DFT results

Within DFT (r2SCAN), near-interfacial V_O defect containing 2 added F atoms, a-SiO2 on a-InGaZnO4 (a-InGaZnO4 side of interface 2, d = 2.2 Å) (remark: one site in one model; shallow levels aren't counted) is found to have a stable charge across the gap of amorphous InGaZnO4 of 0.00 e.